Calculated properties

When SrZrO3 (Pnma) (gap: G0W0) is calculated with G₀W₀@r²SCAN, the calculated lowest direct QP bandgap (G0W0, before subtracting the exciton binding energy) is 5.93 eV.
We ran derived from G₀W₀@r²SCAN on BaB<sub>2</sub>Se<sub>6</sub> (Cmce) and found that its calculated lowest direct QP bandgap (G0W0, before subtracting the exciton binding energy) is 3.06 eV.
When calcite-type scandium orthoborate (R-3c) (gap: G0W0) is calculated with G₀W₀@r²SCAN, the calculated lowest direct QP bandgap (G0W0, before subtracting the exciton binding energy) is 7.59 eV.
We ran derived from G₀W₀@r²SCAN on GaSI (Pnnm) and found that its calculated lowest direct QP bandgap (G0W0, before subtracting the exciton binding energy) is 2.75 eV.
We ran derived from G₀W₀@r²SCAN on AuGaI<sub>4</sub> (P2/c) and found that its calculated lowest direct QP bandgap (G0W0, before subtracting the exciton binding energy) is 3.40 eV.
We ran G₀W₀@r²SCAN on sodium hexafluoroindate (Na<sub>3</sub>InF<sub>6</sub>) (P2<sub>1</sub>/c) (gap: G0W0) and found that its calculated lowest direct QP bandgap (G0W0, before subtracting the exciton binding energy) is 10.20 eV.
We ran G₀W₀@r²SCAN on Ca<sub>3</sub>Hf<sub>2</sub>O<sub>7</sub> (Cmcm) (gap: G0W0) and found that its calculated lowest direct QP bandgap (G0W0, before subtracting the exciton binding energy) is 6.24 eV.